DFT results

We ran GFN1-xTB (tight binding) on As substituting for C in Si5C in I-4m2 (1 in 5) and found that its density of electronic states g(E) within roughly 0.4 eV on either side of the Fermi level is 0.132 states/eV per atom.
When a neutral vacancy on the Pt sublattice in 1T-PtSe₂ (27-atom supercell) is calculated with LAK, the density of electronic states g(E) within roughly 0.4 eV on either side of the Fermi level is 0.217 states/eV per atom.
We ran DFT (PBE) on Co3NiSi8 in Pmmm and found that its density of electronic states g(E) within roughly 0.4 eV on either side of the Fermi level is 0.270 states/eV per atom.
We ran r2SCAN meta-GGA on the rubidium cadmium arsenide RbCd₄As₃ in R3̄m, #166 and found that its density of electronic states g(E) within roughly 0.4 eV on either side of the Fermi level is 0.045 states/eV per atom.
When Co₄HfZrSi₂Ge₂ in Amm2, #38 is calculated with DFT (PBE), the density of electronic states g(E) within roughly 0.4 eV on either side of the Fermi level is 0.657 states/eV per atom and the enthalpy of mixing ΔH_mix from the Cmmm end members Co₄HfZrSi₄ and Co₄HfZrGe₄ is 3.595 meV/atom.
When the Ag-Au compound Ag₂Au in C2/c, #15 is calculated with optB88-vdW, the density of electronic states g(E) within roughly 0.4 eV on either side of the Fermi level is 0.261 states/eV per atom.
We ran PBE+D3(BJ) on a C-on-N substitution in Sc₃NSe₃ in P6̄2m, #189 (25% C doping) and found that its density of electronic states g(E) within roughly 0.4 eV on either side of the Fermi level is 0.167 states/eV per atom.
When a neutral Ti-on-Cu antisite defect in Ti-Cu-Al compound Ti₂CuAl in Pmmm, #47 (32-atom supercell) is calculated with DFT (PBE), the density of electronic states g(E) within roughly 0.4 eV on either side of the Fermi level is 1.009 states/eV per atom.
When the tungsten molybdenum silicide WMoSi₄ in Cmme, #67 is calculated with DFT-LDA, the density of electronic states g(E) within roughly 0.4 eV on either side of the Fermi level is 0.121 states/eV per atom.
We ran r2SCAN meta-GGA on a neutral vacancy on the Al sublattice in hafnium aluminum nitride Hf₄AlN₃ in P6₃/mmc, #194 (48-atom supercell) and found that its density of electronic states g(E) within roughly 0.4 eV on either side of the Fermi level is 0.299 states/eV per atom.
When an O-on-N substitution (site 1 of 3) in Hf₃CN₂ in P2/m, #10 (25% O doping) is calculated with optB88-vdW, the density of electronic states g(E) within roughly 0.4 eV on either side of the Fermi level is 0.280 states/eV per atom.
We ran LAK on A7 Sb and found that its density of electronic states g(E) within roughly 0.4 eV on either side of the Fermi level is 0.145 states/eV per atom.
We ran r²SCAN+rVV10 on an Al-on-Si substitution (next to 4 Ge, 2 Si, 4 Ti and 2 W) in WTi₃Si₃Ge in Pm, #6 (8.33% Al doping) and found that its density of electronic states g(E) within roughly 0.4 eV on either side of the Fermi level is 0.516 states/eV per atom.
When a neutral vacancy on the Sc sublattice in Li-Sc-Ag compound Li₂ScAg₂ in C2/m, #12 (30-atom supercell) is calculated with DFT (PBEsol), the density of electronic states g(E) within roughly 0.4 eV on either side of the Fermi level is 0.502 states/eV per atom.
We ran AM05 on a Nb-on-W substitution (next to 8 Al and 4 Cu) in W-Ni-Cu-Al compound W₂NiCuAl₄ in P4/mmm, #123 (12.5% Nb doping) and found that its density of electronic states g(E) within roughly 0.4 eV on either side of the Fermi level is 0.772 states/eV per atom.
We ran r²SCAN+D3(BJ) on a neutral Ta vacancy (site 2 of 2) in 4Hb-TaSe2 in P63/mmc (36-atom cell) and found that its density of electronic states g(E) within roughly 0.4 eV on either side of the Fermi level is 0.503 states/eV per atom.
When Au at a substitutional site in hcp Cd (substituted fraction x = 1/36) is calculated with DFT (PBEsol), the density of electronic states g(E) within roughly 0.4 eV on either side of the Fermi level is 0.254 states/eV per atom.
We ran rev-vdW-DF2 on an As-on-Te substitution (next to 3 Ga) in Ge₂SbGaTe₅ in P3m1, #156 (5% As doping) and found that its density of electronic states g(E) within roughly 0.4 eV on either side of the Fermi level is 0.337 states/eV per atom.
When a neutral vacancy on the As sublattice in lithium cobalt arsenide LiCoAs in P4/nmm, #129 (24-atom supercell) is calculated with DFT (PBEsol) (remark: doubtful), the density of electronic states g(E) within roughly 0.4 eV on either side of the Fermi level is 0.587 states/eV per atom.
We ran DFT (PBEsol) on a neutral Co-on-Al antisite defect (10-fold site) in Ru-Co-Al compound RuCoAl₄ in R3̄m, #166 (24-atom supercell) and found that its density of electronic states g(E) within roughly 0.4 eV on either side of the Fermi level is 0.582 states/eV per atom, its DOS spin polarization near EF is -16.03 %, its net spin magnetisation per cell is 1.623 μB and its largest local magnetic moment (spin contribution) is 1.227 μB.
We ran optB88-vdW on an In-on-Si substitution (site 4 of 9) in GeSi₉C₂ in Cm, #8 (substituted fraction x = 1/18) and found that its density of electronic states g(E) within roughly 0.4 eV on either side of the Fermi level is 0.182 states/eV per atom.
In the lab, Ni (Fm-3m) shows an ordered moment of 0.6 μB (fcc, for Ni, 0 K, neutron diffraction). We ran DFT-LDA on Ni and found that its density of electronic states g(E) within roughly 0.4 eV on either side of the Fermi level is 1.497 states/eV per atom, its DOS spin polarization near EF is -63.62 % and its largest local magnetic moment (spin contribution) is 0.639 μB.
When T2-V₅B₂Si is calculated with DFT-LDA, the density of electronic states g(E) within roughly 0.4 eV on either side of the Fermi level is 0.490 states/eV per atom.
When P substituting for C in HfZrC2 in R-3m (1 in 14) is calculated with DFT (PBEsol), the density of electronic states g(E) within roughly 0.4 eV on either side of the Fermi level is 0.155 states/eV per atom.
When a Cd-on-Ag substitution in Pt-Zn-Ag compound Pt₂ZnAg in P4/mmm, #123 (substituted fraction x = 1/8) is calculated with r2SCAN meta-GGA, the density of electronic states g(E) within roughly 0.4 eV on either side of the Fermi level is 0.361 states/eV per atom.
We ran r2SCAN meta-GGA on HfTi2N3 in P2/m and found that its density of electronic states g(E) within roughly 0.4 eV on either side of the Fermi level is 0.388 states/eV per atom.
When InAlPSb in R3m, #160 is calculated with DFT (PBEsol), the density of electronic states g(E) within roughly 0.4 eV on either side of the Fermi level is 0.113 states/eV per atom.
We ran r2SCAN meta-GGA on the tantalum niobium nitride TaNbN₂ in Cm, #8 and found that its density of electronic states g(E) within roughly 0.4 eV on either side of the Fermi level is 0.069 states/eV per atom.
We ran TPSS on the lithium vanadium tungsten oxide Li₂VWO₄ in P1̄, #2 and found that its density of electronic states g(E) within roughly 0.4 eV on either side of the Fermi level is 0.361 states/eV per atom.
When LaCeB₄C₄ in P4/m, #83 is calculated with LAK (remark: doubtful: the cells may be in different spin or electronic states, so their differences needn't come from the stated change), the density of electronic states g(E) within roughly 0.4 eV on either side of the Fermi level is 0.527 states/eV per atom.
We ran DFT (PBEsol) on Hf₄TaVNb₂N₈ in Fmm2, #42 and found that its density of electronic states g(E) within roughly 0.4 eV on either side of the Fermi level is 0.362 states/eV per atom and its enthalpy of mixing ΔH_mix from the Pmm2 end members Hf₂TaNbN₄ and Hf₂VNbN₄ is -3.157 meV/atom.
We ran rev-vdW-DF2 on a neutral Sb interstitial in SbOBr3 in C2/m (30-atom cell) (remark: doubtful: the average over energy may be far from the value at the Fermi level itself, and can even change the other way) and found that its density of electronic states g(E) within roughly 0.4 eV on either side of the Fermi level is 0.313 states/eV per atom.